At the PBEsol level, Ga-doped tetragonal (P42/nmc) Hf0.5Zr0.5O2 with Ga on 6.25% of cation sites and compensating vacancies on 1.56% of O sites (clamped to the polar phase's (111) plane at -3% biaxial strain, in its own lowest orientation, one quasi-random Hf15Zr15Ga2O63 cell) (remark: not checked against measurements; the tetragonal cell is distorted, and is tetragonal only on average) shows an ε∞ (mean) of 5.14. According to r2SCAN+rVV10, HfO2 (polar orthorhombic, Pca2_1) co-doped with La on 6.25% and Ce on 3.12% of cation sites, with charge-compensating vacancies on 1.56% of the O sublattice (stress-free, one quasi-random Hf29La2CeO63 cell) (remark: not checked against measurements) has an ε∞ (mean) of 4.79. According to r2SCAN+rVV10, tetragonal (P42/nmc) ZrO2 with Cr on 6.25% of the cation sites and compensating vacancies on 1.56% of the O sites (stress-free, one quasi-random Zr30Cr2O63 cell) (remark: not checked against measurements) has an ε∞ (mean) of 5.10. At the LDA level, ZrO2 in the tetragonal P42/nmc phase with 6.25% indium and 6.25% tantalum substitution on the cation sublattice (stress-free, one quasi-random Zr28In2Ta2O64 cell) (remark: not checked against measurements) shows an ε∞ (mean) of 5.58. At the r2SCAN+rVV10 level, P42/nmc Hf0.5Zr0.5O2 containing 12.5 cation% Al, 6.25 cation% Ce and compensating vacancies on 3.12% of O sites (stress-free, one quasi-random Hf13Zr13Al4Ce2O62 cell) (remark: not checked against measurements; the tetragonal cell is distorted, and is tetragonal only on average) shows an ε∞ (mean) of 4.78. At the r2SCAN level, tetragonal (P42/nmc) HfO2:Ta,N with Ta at a cation-site fraction of 6.25% and N at an anion-site fraction of 3.12% (stress-free, one quasi-random Hf30Ta2O62N2 cell) (remark: not checked against measurements; the tetragonal cell is distorted, and is tetragonal only on average) shows an ε∞ (mean) of 4.79. At the HSE06 level, Ta:HfO2, tetragonal P42/nmc, 12.5% cation-site substitution with 3.12% cation-site vacancies as charge compensation (stress-free, one quasi-random Hf27Ta4O64 cell) (remark: not checked against measurements; the tetragonal cell is distorted, and is tetragonal only on average) shows an ε∞ (mean) of 4.48. At the PBEsol level, polar orthorhombic (Pca21) Hf0.5Zr0.5O2 with Ni on 9.38% of the cation sites and compensating vacancies on 4.69% of the O sites (stress-free, one quasi-random Zr15Hf14Ni3O61 cell) (remark: not checked against measurements; the gap is narrow, which makes responses unsure) shows an ε∞ (mean) of 5.46. According to HSE06, HfO2 (polar orthorhombic, Pca2_1) co-doped with Al on 6.25% and Si on 3.12% of cation sites, with charge-compensating vacancies on 1.56% of the O sublattice (stress-free, one quasi-random Hf29Al2SiO63 cell) (remark: not checked against measurements; the polar phase is strongly distorted) has an ε∞ (mean) of 4.30. According to r2SCAN, t-phase (P42/nmc) Hf0.5Zr0.5O2 with Al dopants on 6.25% of cation sites and both compensating (1.56%) and uncompensated (1.56%) vacancies on the O sublattice (stress-free, one quasi-random Hf15Zr15Al2O62 cell) (remark: not checked against measurements; the tetragonal cell is distorted, and is tetragonal only on average; the cell is held, and may deform if free) has an ε∞ (mean) of 4.95. According to r2SCAN, Hf0.5Zr0.5O2 with the monoclinic P21/c structure, Bi acceptors on 18.8% of the cation sublattice, O-site vacancies (4.69%) providing charge compensation (stress-free, one quasi-random Hf13Zr13Bi6O61 cell) (remark: not checked against measurements) has an ε∞ (mean) of 4.93. At the LDA level, polar orthorhombic (Pca21) HfO2 with Yb on 12.5% of the cation sites and compensating vacancies on 3.12% of the O sites (stress-free, one quasi-random Hf28Yb4O62 cell) (remark: not checked against measurements) shows an ε∞ (mean) of 5.00. According to r2SCAN+rVV10, P42/nmc Hf0.5Zr0.5O2 containing 3.12 cation% Gd, 3.12 cation% Sc and compensating vacancies on 1.56% of O sites (stress-free, one quasi-random Hf15Zr15GdScO63 cell) (remark: not checked against measurements) has an ε∞ (mean) of 4.89. At the r2SCAN level, HfO2, tetragonal, S.G. P42/nmc (clamped to the polar phase's (011) plane at +3% biaxial strain, in its own lowest orientation) (remark: not checked against measurements; the tetragonal cell is distorted, and is tetragonal only on average) shows an ε∞ (mean) of 4.65. According to r2SCAN, Hf0.5Zr0.5O2 with the monoclinic P21/c structure, Fe acceptors on 18.8% of the cation sublattice, O-site vacancies (4.69%) providing charge compensation (stress-free, one quasi-random Hf13Zr13Fe6O61 cell) (remark: not checked against measurements; an electronic state is unsure) has an ε∞ (mean) of 4.91. At the PBEsol level, polar orthorhombic (Pca21) ZrO2 with Ca on 6.25% of the cation sites and compensating vacancies on 3.12% of the O sites (stress-free, one quasi-random Zr30Ca2O62 cell) (remark: not checked against measurements; the polar phase is strongly distorted) shows an ε∞ (mean) of 5.37. According to PBEsol, In-doped tetragonal (P42/nmc) ZrO2 with In on 6.25% of cation sites and compensating vacancies on 1.56% of O sites (stress-free, one quasi-random Zr30In2O63 cell) (remark: not checked against measurements) has an ε∞ (mean) of 5.54. According to LDA, polar orthorhombic (Pca21) HfO2 with Pr on 6.25% of the cation sites and compensating vacancies on 1.56% of the O sites (stress-free, one quasi-random Hf30Pr2O63 cell) (remark: not checked against measurements) has an ε∞ (mean) of 5.13. At the HSE06 level, polar orthorhombic (Pca21) HfO2 with Y on 6.25% of the cation sites, Si on 3.12% of the cation sites and compensating vacancies on 1.56% of the O sites (stress-free, one quasi-random Hf29Y2SiO63 cell) (remark: not checked against measurements) shows an ε∞ (mean) of 4.31. At the PBEsol level, Sc-doped tetragonal (P42/nmc) ZrO2 with Sc on 12.5% of cation sites and compensating vacancies on 3.12% of O sites (stress-free, one quasi-random Zr28Sc4O62 cell) (remark: not checked against measurements) shows an ε∞ (mean) of 5.48. According to r2SCAN+rVV10, polar orthorhombic (Pca21) ZrO2 with Ti on 12.5% of the cation sites (stress-free, one quasi-random Zr28Ti4O64 cell) (remark: not checked against measurements) has an ε∞ (mean) of 5.27. At the LDA level, monoclinic (P21/c) HfO2 with Al on 6.25% of the cation sites and V on 6.25% of the cation sites (stress-free, one quasi-random Hf28Al2V2O64 cell) (remark: not checked against measurements) shows an ε∞ (mean) of 5.32. According to HSE06, Gd- and Ta-codoped o-ZrO2 (Pca2₁), Gd at 12.5% and Ta at 12.5% of the cation sublattice (stress-free, one quasi-random Zr24Gd4Ta4O64 cell) (remark: not checked against measurements) has an ε∞ (mean) of 4.67. At the PBEsol level, Ti-doped polar orthorhombic HfO2 (Pca2₁) with Ti on 25% of cation sites (stress-free, one quasi-random Hf24Ti8O64 cell) (remark: not checked against measurements) shows an ε∞ (mean) of 5.78. According to r2SCAN, tetragonal (P42/nmc) HfO2 with N on 3.12% of the anion sites and F on 3.12% of the anion sites (stress-free, Hf32O60N2F2 cell) (remark: not checked against measurements; the tetragonal cell is distorted, and is tetragonal only on average) has an ε∞ (mean) of 4.72. At the r2SCAN+rVV10 level, polar orthorhombic (Pca21) ZrO2 with Mg on 3.12% of the cation sites and compensating vacancies on 1.56% of the O sites (stress-free, one quasi-random Zr31MgO63 cell) (remark: not checked against measurements) shows an ε∞ (mean) of 4.98. At the PBEsol level, the P21/c monoclinic phase of ZrO2 with N dopants at 3.12% of anion sites and charge-neutralizing O vacancies at 1.56% of sites (stress-free, Zr32O61N2 cell) (remark: not checked against measurements) shows an ε∞ (mean) of 5.39. According to r2SCAN, tetragonal (P42/nmc) HfO2 with Sr on 6.25% of the cation sites and compensating vacancies on 3.12% of the O sites, with the dopants filling adjacent cation planes in turn, normal to the polar phase's b axis (stress-free, Hf30Sr2O62 cell) (remark: not checked against measurements; the tetragonal cell is distorted, and is tetragonal only on average) has an ε∞ (mean) of 4.63. According to r2SCAN, polar orthorhombic (Pca21) Hf0.5Zr0.5O2 with Dy on 6.25% of the cation sites and compensating vacancies on 1.56% of the O sites (stress-free, one quasi-random Hf15Zr15Dy2O63 cell) (remark: not checked against measurements) has an ε∞ (mean) of 4.81. At the r2SCAN+rVV10 level, tetragonal ZrO2 (P42/nmc) with cation sites 3.12% occupied by Si and O sites 3.12% vacant, uncompensated (stress-free, one quasi-random Zr31SiO62 cell) (remark: not checked against measurements) shows an ε∞ (mean) of 5.46. At the LDA level, polar orthorhombic (Pca21) HfO2 with Si on 6.25% of the cation sites, with the dopants filling adjacent cation planes in turn, normal to the polar phase's c axis (stress-free, Hf30Si2O64 cell) (remark: not checked against measurements) shows an ε∞ (mean) of 5.03. At the r2SCAN level, Y-doped tetragonal (P42/nmc) ZrO2 with Y on 12.5% of cation sites and compensating vacancies on 3.12% of O sites (clamped to the polar phase's (111) plane at +2% biaxial strain, in its own lowest orientation, one quasi-random Zr28Y4O62 cell) (remark: not checked against measurements; the tetragonal cell is distorted, and is tetragonal only on average) shows an ε∞ (mean) of 4.87.